formula & space group & case & method & remark & net spin moment [μB per atom] & experiment \\
\hline
CoMg₄ (001) & C2/c, #15 & 3.9 Å film & rMS-RPBEl & - & 0.28 & - \\
RuLaBa₂O₆ & Fm-3m, #225 & - & r2SCAN & not the ground state & 0.30 & - \\
Cr₅RbS₈ & C2/m, #12 & - & HSE06 & - & 1.07 & - \\
IrFeLaSi₂ (100) & I-4m2, #119 & 10.2 Å film & HSE06 & - & 0.51 & - \\
Fe₃ZrB₂ & P6/mmm, #191 & - & r2SCAN & - & 0.73 & - \\
Sc4Ru3Fe & I4/mmm & (100) surface, 4.5 Å film & PBEsol & - & 0.39 & - \\
AlNi₅Pt₆ (100) & C2/m, #12 & 12.9 Å film & r2SCAN & - & 0.51 & - \\
CrLiSe₂ (10-10) & P-3m1, #164 & 9.5 Å film & MS0 & - & 0.75 & - \\
CoWZrSi₂ & I-4m2, #119 & - & rVV10 & - & 0.23 & - \\
In₂Ni₉La (100) & P4/mbm, #127 & 12.3 Å film & r2SCAN+rVV10 & - & 0.32 & - \\
AgNiO₂ (silver nickel oxide) & C2/m, #12 & (100)-oriented surface, 5.2 Å film & HSE06 & - & 0.25 & - \\
orthorhombic FeLuO₃ & - & - & r2SCAN & - & 1.00 & saturation moment per atom 0.0108 μB (orthoferrite, in a saturating field, weak ferromagnetic moment of canted antiferromagnet) \\
AuPdV (110) & I4mm, #107 & 7.8 Å film & r2SCAN & - & 0.79 & - \\
Fe₄ScAs₂ (100) & P4₂/mnm, #136 & 6.9 Å film & r2SCAN & - & 1.64 & - \\
TaRu2Ge & - & (100) film, about 8 Å thick (on the ordered crystal's own axes), with Fe for the outermost Ru & PBEsol & - & 0.37 & - \\
Rh₂SrO₆ (11-20) & P-31m, #162 & 10.4 Å film & HSE06 & - & 0.22 & - \\
Al₃ReU₂ & P6₃/mmc, #194 & - & r2SCAN & - & 0.84 & - \\
CrTl₂FCl₃ & Immm, #71 & - & PBEsol & - & 0.57 & - \\
Ni₆PdCo₂ (001) & C2/m, #12 & 7.1 Å film & LDA & - & 0.88 & - \\
AgUCsSe₃ (110) & Cmcm, #63 & 4.0 Å film & HSE06 & - & 0.33 & - \\
Ga₅CoRh₄ (110) & P4/mmm, #123 & 8.4 Å film & r2SCAN & - & 0.08 & - \\
perovskite CoNaF₃ (100) & - & 8.4 Å film & HSE06 & not the ground state & 0.60 & - \\
Cr₂CaO₆ & C2/m, #12 & - & mBEEF & - & 0.22 & - \\
Co₂PrSi₂ & I4/mmm, #139 & - & r2SCAN & - & 0.46 & - \\
NiCo₂Fe₃ (110) & P4mm, #99 & 6.9 Å film & r2SCAN & - & 2.15 & - \\
Co3Zn & R-3m & - & HSE06 & - & 1.38 & - \\
ULi₂N₂ & P-3m1, #164 & - & HSEsol & - & 0.40 & - \\
GaNiFe₂ (100) & I4/mmm, #139 & 6.9 Å film & LDA & - & 1.27 & - \\
Pb₂FeLiO₆ & - & (010)-cut slab, about 8 Å thick (on the ordered crystal's own axes), with Hf for the outermost Pb & r2SCAN & - & 0.30 & - \\
In₄Cu₃Mn & I4/mmm, #139 & - & BEEF-vdW & - & 0.40 & - \\
GaAl₂Fe₆B₆ & C2/m, #12 & - & PBEsol & - & 0.48 & - \\
IrSr₂ & - & (110)-cut slab, about 8 Å thick, with Co for the outermost Ir & HSE06 & - & 0.47 & - \\